First-principles data

Hf0.5Zr0.5O2:Sn (Pca2₁, Sn on 6.25% of cation sites), (111) layer under equibiaxial strain of +2%, one Hf15Zr15Sn2O64 special quasi-random cell, domain-wall-free switching through Pbcm with oxygen displaced across the cation layers by r2SCAN+rVV10 (remark: this method missed its lab check; real films switch at far lower fields) → intrinsic coercive field from the path's steepest slope (forward) 15.4 MV/cm, intrinsic coercive field from the path's steepest slope (backward) 16.1 MV/cm
polar orthorhombic (Pca21) Hf0.25Zr0.75O2 with Y on 6.25% of the cation sites and compensating vacancies on 1.56% of the O sites, σ = 0, one Zr23Hf7Y2O63 SQS supercell, coherent polarization reversal with polar/spacer layer exchange by DFT (r2SCAN) (remark: the same calculation in r2SCAN+rVV10 missed its lab check; real films switch at far lower fields) → intrinsic coercive field from the path's steepest slope (forward) 8.8 MV/cm, intrinsic coercive field from the path's steepest slope (backward) 7.1 MV/cm
wurtzite AlN co-doped with Ca (16.7% of cation sites) and Hf (16.7% of cation sites), (0001) film, 0% biaxial strain, Al32Ca8Hf8N48 SQS cell, homogeneous polarization switching via the h-BN-like structure by DFT-PBEsol (remark: the same calculation in r2SCAN+rVV10 missed its lab check; real films switch at far lower fields) → intrinsic coercive field from the path's steepest slope (forward) 24.8 MV/cm, intrinsic coercive field from the path's steepest slope (backward) 25.0 MV/cm
wurtzite-structure AlN alloyed with Y at 16.7% cation-site occupancy, Y atoms filling entire columns along c, homogeneous ferroelectric switching via the layered hexagonal (h-BN-like) state, Al40Y8N48 supercell, zero external stress by DFT-PBEsol (remark: the same calculation in r2SCAN+rVV10 missed its lab check; real films switch at far lower fields) → intrinsic coercive field from the path's steepest slope (forward) 28.0 MV/cm, intrinsic coercive field from the path's steepest slope (backward) 28.0 MV/cm
polar orthorhombic (Pca21) Hf0.5Zr0.5O2 with Ba on 3.12% of the cation sites and compensating vacancies on 1.56% of the O sites, (111) layer under equibiaxial strain of -2%, one Zr16Hf15BaO63 special quasi-random cell, domain-wall-free switching through Pbcm with oxygen displaced across the cation layers by DFT (r2SCAN) (remark: the same calculation in r2SCAN+rVV10 missed its lab check; real films switch at far lower fields) → intrinsic coercive field from the path's steepest slope (forward) 16.5 MV/cm, intrinsic coercive field from the path's steepest slope (backward) 18.7 MV/cm
Y/V co-substituted Pca2₁ HfO2 (Y on 6.25% of cation sites, V on 6.25% of cation sites), σ = 0, Hf28Y2V2O64 SQS (one configuration), homogeneous P reversal through P4_2/nmc by DFT (r2SCAN) (remark: the same calculation in r2SCAN+rVV10 missed its lab check; the tetragonal structure is distorted; real films switch at far lower fields) → intrinsic coercive field from the path's steepest slope (forward) 9.9 MV/cm, intrinsic coercive field from the path's steepest slope (backward) 13.4 MV/cm
polar orthorhombic (Pca21) Hf0.5Zr0.5O2 with uncompensated vacancies on 3.12% of the O sites, (111) film at 0% biaxial strain, one quasi-random Hf16Zr16O62 cell, uniform polarization reversal with the polar and spacer layers swapping roles by r2SCAN+rVV10 (remark: this method missed its lab check; real films switch at far lower fields) → intrinsic coercive field from the path's steepest slope (forward) 15.4 MV/cm, intrinsic coercive field from the path's steepest slope (backward) 11.2 MV/cm
polar orthorhombic (Pca21) Hf0.25Zr0.75O2 with Ca on 3.12% of the cation sites and compensating vacancies on 1.56% of the O sites, σ = 0, Zr24Hf7CaO63 SQS (one configuration), homogeneous P reversal through P4_2/nmc by DFT-PBEsol (remark: the same calculation in r2SCAN+rVV10 missed its lab check; real films switch at far lower fields) → intrinsic coercive field from the path's steepest slope (forward) 9.2 MV/cm, intrinsic coercive field from the path's steepest slope (backward) 7.0 MV/cm
polar orthorhombic (Pca21) HfO2 with Ca on 6.25% of the cation sites and compensating vacancies on 3.12% of the O sites, film orientation (111), biaxial strain 0%, one Hf30Ca2O62 SQS, switching path: uniform, via tetragonal by r2SCAN+rVV10 (remark: this method missed its lab check; the tetragonal structure is distorted; real films switch at far lower fields) → intrinsic coercive field from the path's steepest slope (forward) 16.1 MV/cm, intrinsic coercive field from the path's steepest slope (backward) 10.8 MV/cm
N,F-codoped polar orthorhombic HfO2 (Pca2_1) with N on 1.56% and F on 1.56% of the anion sites, polar–spacer layer exchange pathway, uniform ferroelectric switching in a Hf32O62NF supercell at zero stress by DFT (LDA) (remark: the same calculation in r2SCAN+rVV10 missed its lab check; another path to the same state is lower; real films switch at far lower fields) → intrinsic coercive field from the path's steepest slope (forward) 22.6 MV/cm, intrinsic coercive field from the path's steepest slope (backward) 18.1 MV/cm